Computed values

DFT-r2SCAN predicts that ordered Sn0.5Ge0.5O2 [#119] (external pressure of 15 GPa) has a volume change of -6.978 %. DFT-r2SCAN predicts that Be2SSe4Zn3 [#160] (external pressure of 2 GPa) has a volume change of -2.574 %. DFT-r2SCAN predicts that AlBN2 [#115] (external pressure of 10 GPa) has a volume change of -3.349 %. r2SCAN+D3(BJ) gives tetraarsenic triselenide (As4Se3) [#166] (external pressure of 1.5 GPa) a volume change of -4.105 %. DFT-r2SCAN predicts that Cl6PbRbSb [#149] (external pressure of 1 GPa) has a volume change of -7.432 %. DFT-HSE06 gives AlGaIn2P4 [#156] (external pressure of 8 GPa) a volume change of -8.264 %. DFT-r2SCAN gives AlB2-type calcium disilicide [#191] (external pressure of 10 GPa) a volume change of -11.85 %. DFT-r2SCAN gives Al2GaInSb4 [#115] (external pressure of 2 GPa) a volume change of -3.475 %. DFT-r2SCAN predicts that CaBi2ZrO6 [R3] (at 6 GPa) has a volume change of -6.503 %. DFT-HSE06 gives CdMg2S2Se [R3m] (at 8 GPa) a volume change of -10.87 %. DFT-r2SCAN gives SrBi2ZrO6 [R3] (at 4 GPa) a volume change of -5.052 %. DFT-PBEsol predicts that Sr2CdO3 [I4/mmm] (at 4 GPa) has a volume change of -3.605 %.